DFT results

## Ba₄BiFe₅O₁₃ (P6₃mc, no. 186)
DFT (r2SCAN) results
mean atomic volume: 15 Å3/atom

## Li₇Mn₄Te₈ (P3m1, no. 156)
DFT (r2SCAN) results
bulk modulus B0: 36 GPa

## FeCoGa₂ (P4/mmm, no. 123)
DFT (r2SCAN) results
density ρ: 8.75 g/cm^3
energy relative to the most stable decomposition products: 128 meV per atom
cohesive energy (E_coh): 3.83 eV per atom
D(EF): 0.34 per eV per atom

## AsTeSe (P1, no. 1)
optB86b-vdW results
mean atomic volume: 29 Å3/atom

## W₂O₅I₂ (C2/c, no. 15)
r2SCANh results
mean atomic volume: 20 Å3/atom

## Mg₅B₄ (R3̄m, no. 166)
DFT (r2SCAN) results
density ρ: 2.22 g/cm^3
energy relative to the most stable decomposition products: 8 meV per atom
cohesive energy (E_coh): 3.81 eV per atom
D(EF): 0.27 per eV per atom

## LiY (Fd3̄m, no. 227)
DFT (r2SCAN) results
density ρ: 3.02 g/cm^3
energy relative to the most stable decomposition products: 339 meV per atom
cohesive energy (E_coh): 2.51 eV per atom
D(EF): 0.68 per eV per atom

## In₇Ge₃ (P2₁/m, no. 11)
DFT (r2SCAN) results
density ρ: 6.63 g/cm^3
cohesive energy (E_coh): 2.82 eV per atom
D(EF): 0.33 per eV per atom

## ZrTi₂Ni₃As (Pmmn, no. 59)
DFT (r2SCAN) results
ΔHf: -0.6 eV per atom

## Zn₂MnSnO₆ (Imma, no. 74)
r2SCAN+U+rVV10 results
magnetic moment: 0.0 μB per atom

## GeMoO5 (Ima2)
DFT (r2SCAN) results
density ρ: 4.26 g/cm^3
cohesive energy (E_coh): 5.30 eV per atom

## Sc2Zr4Be6Si3B3 (P-62m)
DFT (r2SCAN) results
bulk modulus B0: 143 GPa

## GdInO₂ (Pmmn, no. 59)
DFT (r2SCAN) results
mean atomic volume: 19 Å3/atom

## VRhGa₂ (R3̄m, no. 166)
DFT (r2SCAN) results
density ρ: 8.29 g/cm^3
energy relative to the most stable decomposition products: 80 meV per atom
cohesive energy (E_coh): 4.39 eV per atom
D(EF): 0.30 per eV per atom

## magnesium cyanamide (C2/m, no. 12)
hybrid DFT (HSE06) results
computed lowest direct bandgap: 4.82 eV

## Ta₂VO₆ (Pbcn, no. 60)
DFT (r2SCAN) results
magnetic moment: 0.0 μB per atom

## Ta₁₂Mn₁₂C₅(001) surface (Imm2, no. 44)
DFT (r2SCAN) results
surface formation energy: 2.7 J/m2

## Bi₄As₂Se₃(0001) surface (P3̄m1, no. 164)
r2SCAN+rVV10 results
surface formation energy: 0.2 J/m2

## Fe2Nb4O13 (C2/m)
DFT (r2SCAN) results
ΔHf: -2.5 eV per atom

## Cu₂SiO₄ (Fddd, no. 70)
PBEsol+DMFT at 600 K, paramagnetic results
largest equal-time local moment ⟨m_z²⟩^(1/2) from dynamical mean-field theory (DMFT): 0.95 μ_B
largest long-lived local moment along one axis in paramagnetic DMFT: 0.90 μ_B

## CaGa₂P₂ (P6₃/mmc, no. 194)
DD-RSH-CAM with spin-orbit coupling results
computed energy by which the lowest direct gap exceeds the band gap with the DD-RSH-CAM functional: 0.84 eV

## BaNiFe₁₀TcO₁₉ (P6₃mc, no. 186)
hybrid DFT (HSE06) results
computed lowest direct bandgap: 2.49 eV

## Li₂CuAsS₄ (I4̄, no. 82)
DFT (r2SCAN) results
magnetic moment: 0.0 μB per atom

## Zn11P6S2 (I-43m)
r2SCAN+rVV10 results
magnetic moment: 0.0 μB per atom